Relaxed structures from a DFT study of these cases:
- the sublimation In2(C4H7O3)2(Me)4(s) → In2(C4H7O3)2(Me)4(g) (C4H7O3 has SMILES COC(=O)C(C)[O-]); molecular crystal
- the sublimation 1/2 In2(C4H7O3)2(Me)4(s) → InC6H13O3(g) (C4H7O3 has SMILES COC(=O)C(C)[O-]); molecular crystal
- gaseous In2(C4H7O3)2(Me)4 in the saturated vapor over solid In2(C4H7O3)2(Me)4 (C4H7O3 has SMILES COC(=O)C(C)[O-]); molecular crystal
- gaseous InC6H13O3 in the saturated vapor over solid In2(C4H7O3)2(Me)4 (C4H7O3 has SMILES COC(=O)C(C)[O-]); molecular crystal
- gaseous In2(C4H7O3)2(Me)4 (C4H7O3 has SMILES COC(=O)C(C)[O-])
- gaseous InC6H13O3, the monomer of In2(C4H7O3)2(Me)4 (C4H7O3 has SMILES COC(=O)C(C)[O-])

They can include metastable forms, forms that only their symmetry keeps from distorting, and reference structures, such as a clean host or a free molecule. Many lattices were held, and may come from another functional.

The crystal (12 C, 26 H, 2 In and 6 O atoms), relaxed in rev-vdW-DF2 with the lattice free:
46
Lattice="6.9586 0.011 0.0114 0.355 8.2721 -0.012 0.9025 1.9713 8.0407" pbc="T T T"
C 3.141 5.248 0.114
H 0.088 0.77 0.211
H 2.232 4.631 0.164
H 6.717 4.47 0.547
O 1.731 7.581 0.804
C 0.381 0.315 1.164
H 3.164 1.916 1.213
H 4.293 6.589 1.343
C 3.382 5.943 1.453
C 6.755 4.468 1.647
H 6.833 8.112 1.644
C 2.279 6.932 1.837
H 0.814 1.048 1.857
H 0.751 4.025 1.971
H 6.694 5.506 2.01
H 4.249 0.761 2.056
C 3.733 1.728 2.134
In 5.095 3.37 2.507
O 3.534 5.021 2.496
H 3.029 1.691 2.981
O 1.954 7.141 3.007
H 5.592 7.166 3.793
O 6.559 2.008 4.002
O 4.813 3.972 4.604
In 3.411 5.75 4.563
C 4.947 7.276 4.679
H 4.531 8.293 4.691
H 7.704 5.414 5.068
H 7.705 8.057 5.126
H 2.083 9.232 5.146
C 6.336 2.23 5.194
H 1.623 3.852 5.264
C 1.636 4.928 5.494
H 5.561 7.122 5.579
C 5.351 3.284 5.693
C 1.269 8.784 5.734
H 3.682 1.917 5.964
O 6.942 1.561 6.18
H 5.956 3.966 6.336
C 4.273 2.625 6.566
H 1.628 5.065 6.587
H 1.647 8.347 6.665
H 3.593 3.398 6.953
H 3.95 7.947 7.337
H 4.717 2.09 7.418
H 4.903 6.566 7.929

A free molecule (12 C, 26 H, 2 In and 6 O atoms), relaxed in rev-vdW-DF2:
46
pbc="F F F"
H -2.951 1.944 4.643
H -3.46 3.326 3.622
H -2.498 3.627 5.121
H 3.469 -3.361 -3.595
H 2.824 -5.042 -3.45
H 3.513 -4.195 -2.01
H 1.057 3.482 0.519
H 0.052 4.297 1.757
H -0.709 3.572 0.3
H -0.325 -1.189 -3.687
H -1.774 -1.694 -2.781
H -0.735 -2.932 -3.546
H 0.737 2.028 2.543
H -0.333 -2.84 -1.087
H -3.295 2.02 -0.816
H -3.277 0.739 -2.061
H -1.857 1.809 -1.869
H -1.179 -2.011 1.883
H -2.281 -2.701 0.654
H -2.936 -1.675 1.962
H 1.677 -1.989 1.652
H 2.435 -0.617 2.506
H 3.413 -1.628 1.398
H 3.224 1.266 -2.13
H 3.033 2.473 -0.826
H 1.65 2.091 -1.899
O -1.41 2.882 3.573
O 1.606 -3.614 -2.665
O -2.362 1.423 2.132
O 2.51 -1.789 -1.688
C -1.388 2.08 2.495
C 1.52 -2.44 -2.017
O 0.015 1.026 0.879
O 0.066 -0.797 -1.06
C -2.672 2.944 4.285
C 2.951 -4.079 -2.946
C 0.093 3.458 1.045
C -0.736 -1.965 -3.024
C -0.051 2.101 1.762
C 0.082 -2.023 -1.724
C -2.662 1.286 -1.333
C -2.083 -1.824 1.285
C 2.422 -1.184 1.565
C 2.527 1.673 -1.385
In -1.741 -0.044 0.103
In 1.84 0.087 -0.087

A free molecule (12 C, 26 H, 2 In and 6 O atoms), relaxed in rev-vdW-DF2:
46
pbc="F F F"
H 4.174 -1.791 3.575
H 4.331 -3.27 2.575
H 3.851 -3.409 4.312
H -4.293 3.485 -2.345
H -3.552 5.127 -2.478
H -3.731 4.328 -0.868
H 0.283 -4.14 2.219
H 0.577 -3.795 0.48
H -1.008 -3.429 1.204
H -1.089 0.862 -3.611
H 0.636 1.29 -3.486
H -0.56 2.552 -3.914
H 0.057 -1.7 2.679
H 0.13 2.777 -1.528
H 3.116 -1.826 -1.839
H 2.669 -0.502 -2.953
H 1.432 -1.69 -2.441
H 1.678 1.792 1.683
H 2.163 2.718 0.234
H 3.367 1.714 1.093
H -1.055 1.785 2.135
H -1.626 0.365 3.057
H -2.81 1.483 2.319
H -3.637 -1.166 -1.355
H -3.182 -2.437 -0.184
H -2.082 -2.04 -1.539
O 2.367 -2.741 3.093
O -2.211 3.637 -2.136
O 2.877 -1.447 1.312
O -2.804 1.866 -0.864
C 2.04 -2.023 2.005
C -1.964 2.458 -1.541
O 0.253 -1.128 0.69
O -0.309 0.808 -1.032
C 3.782 -2.802 3.404
C -3.543 4.176 -1.938
C 0.074 -3.444 1.394
C -0.386 1.652 -3.306
C 0.54 -2.015 1.725
C -0.553 1.942 -1.803
C 2.318 -1.125 -2.118
C 2.315 1.78 0.786
C -1.829 1.006 2.188
C -2.797 -1.624 -0.815
In 1.745 0.065 -0.408
In -1.756 -0.126 0.343

A free molecule (6 C, 13 H, 1 In and 3 O atoms), relaxed in rev-vdW-DF2:
23
pbc="F F F"
H 1.048 3.226 1.079
H 0.39 3.326 -0.586
H 2.107 3.79 -0.272
H 1.847 -1.74 -2.129
H 2.118 0.019 -2.349
H 0.45 -0.642 -2.274
H 2.517 -0.635 0.014
H -2.296 -0.152 -1.593
H -3.564 -1.157 -0.829
H -2.201 -1.934 -1.691
H -0.795 -2.14 3.208
H -2.528 -1.676 3.153
H -1.267 -0.425 3.371
O 1.774 1.782 -0.259
O -0.192 0.983 0.493
O 0.717 -1.6 0.281
C 0.935 0.78 0.013
C 1.287 3.124 0.013
C 1.473 -0.738 -1.878
C 1.461 -0.611 -0.336
C -2.492 -1.089 -1.052
C -1.51 -1.375 2.876
In -1.279 -1.117 0.745

A free molecule (6 C, 13 H, 1 In and 3 O atoms), relaxed in rev-vdW-DF2:
23
pbc="F F F"
H 2.498 1.252 2.207
H 0.974 0.975 3.11
H 1.674 2.638 3.021
H -2.426 1.97 -1.084
H -1.825 2.528 0.51
H -2.248 0.801 0.249
H 0.048 2.347 -1.112
H -1.687 -3.439 0.09
H -2.624 -2.059 -0.561
H -1.774 -1.903 1.004
H 1.786 -1.794 -3.059
H 1.797 -3.343 -2.154
H 2.663 -1.915 -1.509
O 0.768 2.025 1.304
O 0.846 -0.147 0.716
O -0.35 0.411 -1.693
C 0.471 1.014 0.486
C 1.533 1.69 2.493
C -1.811 1.7 -0.215
C -0.382 1.396 -0.723
C -1.723 -2.346 -0.001
C 1.774 -2.251 -2.061
In 0.018 -1.55 -1.019
